{"compound": "Cu2SnCl6", "system": "neutral point defect V_{Sn} in a sheet, calculated in a cell of 36 atoms", "method": "r²SCAN+D3(BJ)-ATM", "M_tot per cell [Bohr magnetons]": 4, "largest single-site spin moment (m_max) [Bohr magnetons]": 0.429}
{"compound": "KNaGdTaO5", "space_group": "P4/nmm", "system": "N substituting for O (6-fold site), 1 in 20", "method": "r²SCAN", "remark": "doubtful", "M_tot per cell [Bohr magnetons]": 28.9, "largest single-site spin moment (m_max) [Bohr magnetons]": 6.744}
{"compound": "CuFeBr2I2", "space_group": "C2", "system": "neutral point defect V_{I}, calculated in a cell of 30 atoms", "method": "r²SCAN", "remark": "not the ground state", "M_tot per cell [Bohr magnetons]": 24, "largest single-site spin moment (m_max) [Bohr magnetons]": 3.690}
{"compound": "Mg2Ac4Ni2O11N", "space_group": "Pm", "system": "dopants close together", "method": "r²SCAN", "M_tot per cell [Bohr magnetons]": 2, "largest single-site spin moment (m_max) [Bohr magnetons]": 0.824}
{"compound": "MgCr2Te4", "space_group": "I41/amd", "system": "Zn substituting for Cr, 1 in 8", "method": "vdW-DF2", "remark": "doubtful: the moment doesn't fit the electron count, so bands are partly filled on this k-mesh", "M_tot per cell [Bohr magnetons]": 20.45, "largest single-site spin moment (m_max) [Bohr magnetons]": 2.933}
{"compound": "orthorhombic perovskite yttrium orthoscandate", "system": "point defect Nb_{Y}, Nb doping level: 12.5%", "method": "r²SCAN", "M_tot per cell [Bohr magnetons]": 2, "largest single-site spin moment (m_max) [Bohr magnetons]": 1.168}
{"compound": "orthorhombic calcium titanium trioxide", "system": "point defect P_{O} (5-fold site), substituted fraction x = 1/24", "method": "PBEsol+U", "M_tot per cell [Bohr magnetons]": 1, "largest single-site spin moment (m_max) [Bohr magnetons]": 0.613}
{"compound": "Rb2Mn3Se4", "space_group": "Ibam", "system": "neutral point defect V_{Mn} (site 2 of 2), calculated in a cell of 36 atoms", "method": "PBEsol", "remark": "not the ground state", "M_tot per cell [Bohr magnetons]": 53, "largest single-site spin moment (m_max) [Bohr magnetons]": 4.236}
{"compound": "Mg2Si2PAs3", "space_group": "C2", "system": "point defect Na_{Mg}, substituted fraction x = 1/8", "method": "AM05", "M_tot per cell [Bohr magnetons]": 0.998, "largest single-site spin moment (m_max) [Bohr magnetons]": 0.197}
{"compound": "pyrite-type zinc dioxide", "system": "point defect In_{Zn}, substituted fraction x = 1/16", "method": "mTASK", "M_tot per cell [Bohr magnetons]": 1, "largest single-site spin moment (m_max) [Bohr magnetons]": 0.472}
{"compound": "alpha-dilithium oxide", "system": "point defect Sn_{Li}, Sn doping level: 6.25%", "method": "PBEsol", "M_tot per cell [Bohr magnetons]": 0.969, "largest single-site spin moment (m_max) [Bohr magnetons]": 0.136}
{"compound": "MgV2P2O10", "space_group": "C2/m", "system": "point defect Fe_{V}, substituted fraction x = 1/6", "method": "PBEsol", "M_tot per cell [Bohr magnetons]": 9, "largest single-site spin moment (m_max) [Bohr magnetons]": 3.378}
{"compound": "ferroelectric LiTaO3", "space_group": "R3c", "system": "Al substituting for Li, 1 in 8", "method": "TASK", "remark": "doubtful", "M_tot per cell [Bohr magnetons]": 2.004}
{"compound": "SnSSe", "space_group": "P63mc", "system": "Ga substituting for Sn, 1 in 8", "method": "r²SCAN+D3(BJ)", "remark": "doubtful: the moment doesn't fit the electron count, so bands are partly filled on this k-mesh", "M_tot per cell [Bohr magnetons]": 0.779, "largest single-site spin moment (m_max) [Bohr magnetons]": 0.191}
{"compound": "SrLa2P2N6", "space_group": "P-1", "system": "neutral point defect V_{N} (site 3 of 3), calculated in a cell of 33 atoms", "method": "vdW-DF-C09", "M_tot per cell [Bohr magnetons]": 0.999, "largest single-site spin moment (m_max) [Bohr magnetons]": 0.263}
{"compound": "ThNAt", "space_group": "P4/nmm", "system": "neutral H interstitial, 24-atom cell", "method": "TASK", "M_tot per cell [Bohr magnetons]": 1, "largest single-site spin moment (m_max) [Bohr magnetons]": 0.279}
{"compound": "wolframite-type InVO4", "space_group": "P2/c", "system": "Li substituting for V, 1 in 4", "method": "PBEsol", "M_tot per cell [Bohr magnetons]": 4, "largest single-site spin moment (m_max) [Bohr magnetons]": 0.505}
{"compound": "wolframite-type nickel(II) molybdate", "system": "point defect Hf_{Ni}, substituted fraction x = 1/4", "method": "r²SCAN+rVV10", "remark": "not the ground state", "M_tot per cell [Bohr magnetons]": 4, "largest single-site spin moment (m_max) [Bohr magnetons]": 1.583}
{"compound": "wolframite-type scandium orthotantalate", "system": "point defect Hf_{Ta}, substituted fraction x = 1/4", "method": "PBEsol", "M_tot per cell [Bohr magnetons]": 0.996, "largest single-site spin moment (m_max) [Bohr magnetons]": 0.120}
{"compound": "In6PAs2Sb3", "space_group": "Cm", "system": "neutral point defect As_{i}, calculated in a cell of 24 atoms", "method": "BEEF-vdW", "remark": "doubtful: the moment doesn't fit the electron count, so bands are partly filled on this k-mesh", "M_tot per cell [Bohr magnetons]": 0.762, "largest single-site spin moment (m_max) [Bohr magnetons]": 0.203}
{"compound": "K4RuN6O12", "space_group": "R-3", "system": "neutral point defect V_{K} (site 1 of 2), calculated in a cell of 46 atoms", "method": "MVS", "M_tot per cell [Bohr magnetons]": 1.029, "largest single-site spin moment (m_max) [Bohr magnetons]": 0.361}
{"compound": "Lu3AlO6", "space_group": "R-3", "system": "neutral point defect Lu_{i}, calculated in a cell of 40 atoms", "method": "r²SCAN+D4", "M_tot per cell [Bohr magnetons]": 1, "largest single-site spin moment (m_max) [Bohr magnetons]": 0.124}
{"compound": "MgAl4O7", "space_group": "C2/c", "system": "neutral point defect V_{Mg}, calculated in a cell of 48 atoms", "method": "r²SCAN", "M_tot per cell [Bohr magnetons]": 2, "largest single-site spin moment (m_max) [Bohr magnetons]": 0.578}
{"compound": "Ba2LaNbO6", "space_group": "C2/m", "system": "point defect Te_{Nb}, substituted fraction x = 1/4", "method": "r²SCAN", "M_tot per cell [Bohr magnetons]": 1, "largest single-site spin moment (m_max) [Bohr magnetons]": 0.178}